Within LC-ωPBE-D3(BJ)/SMD//B3LYP-D4, the aqueous cleavage of the Si-O bond of Si(OH)3-OGe(OH)3 (a cluster model of SiGe's oxide) by two HF (3 further explicit waters, etchant at 1 mol/L, its parts already together, associative path) (remark: this method missed its lab check; a lower path may exist) is found to have a Gibbs energy of activation at 25 °C taken as the largest increase from the reactants or any preceding minimum of 56.5 kJ/mol and a log10 k (Eyring, per bond, k in s⁻¹, 25 °C, 1 M preassociated etchant) of 2.9.
Within RPBE//rev-vdW-DF2, the reaction Cu(P(CH3)3)Cp(g) + 1/2 HCHO(g) → Cu(s) + CpH(g) + P(CH3)3(g) + 1/2 CO(g) (remark: this method missed its lab check, putting depositions too far uphill) is found to have a reaction energy (electronic) of -0.19 eV, a Gibbs free energy change at 200 °C for gaseous reactants and products each at 1 bar of -0.88 eV, a Gibbs free energy change at 300 °C for gaseous reactants and products each at 1 bar of -1.01 eV and a Gibbs free energy change at 400 °C for gaseous reactants and products each at 1 bar of -1.13 eV.
An O atom (bonded to 3 Zn at 1.94 to 1.95 Å) in amorphous mixed oxide of indium, gallium and zinc in the atomic proportions 1:1:4 (defect-free, quenched sample 6) was studied in HSE06 on r²SCAN geometries (remark: such values missed their lab check; a learned potential made the glass; the sign means little, as η is near 1), where its ¹⁷O QCC (C_Q) equals 2.17 MHz.
Within B2GP-PLYP-D3(BJ)//ωB97X-D3(BJ), the gas-phase dissociative electron attachment e⁻ + Se(NEt2)(OH) → Se(OH)⁻ + NEt2 (remark: not checked against measurements) is found to have a thermodynamic energy threshold E_thr at 0 K of 0.54 eV.